| formula | method | calculated energy gap [eV] |
|---|---|---|
| rhombohedral LaOF | HSE06 hybrid DFT | 5.93 |